Computed values

A Mn interstitial (Mnᵢ) in rhombohedral Bi₃SbTe₆ in R3̄m, #166 (ordered alloy, at the chemical-potential limit that minimizes the defect formation energy, μ_Mn = -1.04 eV referenced to the element) was studied in r²SCAN+rVV10 with HSE06 band edges (remark: a lower state may be missing; not checked against measurements), where its defect formation energy ΔH_D,q (q = +2, E_F = E_V) equals 0.02 eV and its formation energy for E_F in the middle of the band gap equals 0.72 eV. Within DFT-HSE06, the In-Li pair (In_Ga–Li_Ga) in GaN (charge 0, spin 1, about C1 symmetry, nucleus: N with 3 Ga at 1.94 to 1.95 Å and 1 Li at 2.24 Å, 3.55 Å from the atom with the most spin) is found to have an isotropic hyperfine parameter A_iso of ¹⁴N of 13.4 MHz, a ¹⁴N anisotropic hyperfine constant b (A∥ = a + 2b) of 17.3 MHz, a ¹⁴N quadrupole coupling constant e²qQ/h of 4.12 MHz, a quadrupolar asymmetry parameter η_Q of 0.05, a spin-up minus spin-down electron count in the atom's Voronoi cell of 0.743 electrons and a s contribution to the site's PAW-sphere spin magnetisation of 0.019 electrons. Within HSE06-D3(BJ)//r²SCAN+rVV10 with a ωB97M-V cluster correction, the etch step (*Si)Si(OH)3 + H2O2(g) → *Si(OH) + Si(OH)4(g) (H2O2 breaking the last Si-Si back bond; once the site has reacted with 2 H2O) on H-terminated Si(110) (one H per surface Si atom) (periodic slab with a lateral area of 1.25 nm²) (remark: r2SCAN+rVV10 missed its lab check on barriers; a lower path may exist; may include the relief of strain in an etched pit) is found to have a reverse barrier from the adsorbed products of 8.11 eV. Zn on Zr's site in monoclinic ZrO2 in P21/c (charge -1, spin 1/2, about C1 symmetry, nucleus: O with 2 Zr at 2.08 to 2.13 Å and 1 O at 2.39 Å, with the most spin) was studied in DFT-HSE06 (remark: this charge is never the stable one), where its isotropic part of the ¹⁷O hyperfine tensor equals -43.2 MHz, its electron–nuclear dipolar coupling constant T for ¹⁷O (A∥ = A_iso + 2T) equals -116 MHz, its electric quadrupole interaction constant eQV_zz/h of O-17 equals -13.5 MHz, its quadrupolar asymmetry parameter η_Q equals 0.25, its spin-up minus spin-down electron count in the atom's Voronoi cell equals 0.762 electrons and its s contribution to the site's PAW-sphere spin magnetisation equals 0.011 electrons. Within CCSD(T)//ωB97X-D3(BJ), gaseous Ta(NtBu)(OH) (name: (tert-butylimido)(hydroxo)tantalum) (remark: not checked against measurements) is found to have a vertical ionization energy of 6.80 eV, an adiabatic ionisation potential (AIP) of 6.72 eV, an electron affinity (vertical) of 0.62 eV, an adiabatic EA of 0.92 eV and a VDE of the anion of 1.44 eV. Within RPBE//rev-vdW-DF2, the reaction Si2H6* → SiH3SiH2* + H* on Si-terminated NbSi2(10-12) precovered with 6.5 Br per nm² (1.53 nm² cell) (remark: the saddle has no imaginary mode on a rigid slab; the surface itself rearranges; DFT didn't follow the whole path; it binds differently on the clean surface) is found to have a transition-state destabilisation relative to the clean surface, both energies referenced to the gas (positive = less stable) of 1.47 eV. Within LAK on r²SCAN+rVV10 geometries, 2H-WSe₂ (space group P63/mmc) with Re replacing 2% of the W atoms (3.2×10²⁰ cm⁻³) (bulk layered material, dopants in the neutral charge state, periodically repeated, pristine-host r2SCAN+rVV10 cell, C2v (mm2) point symmetry at the dopant site, without SOC) (remark: not checked against measurements; another form is close in energy, and other methods may prefer it; other states lie between the host-like edges) is found to have a computed Δ(E_C − E_V) on doping for the host-like band edges of 0.014 eV. Within DFT-r2SCAN, an O atom (bonded to 1 Ga and 3 Zn; to 1 Ga and 2 Zn without the defect; 2.88 Å from the defect) at an O vacancy with one H 2.8 Å away (charge -1; as H on metal; the missing O was bonded to 2 In, 1 Ga and 1 Zn; the metals nearest to the vacant site are In at 1.5 Å, In at 2.1 Å, Zn at 2.2 Å, Ga at 2.2 Å and Ga at 3.4 Å) in amorphous In-Ga-Zn oxide (In:Ga:Zn = 3:1:2) (remark: such values missed their lab check; a learned potential made the glass; metals trap two of the electrons, and in HSE06 such forms are almost never as stable as charge +1) is found to have a C_Q (e²qQ/h) of ¹⁷O of -3.57 MHz and a η_Q of 0.52.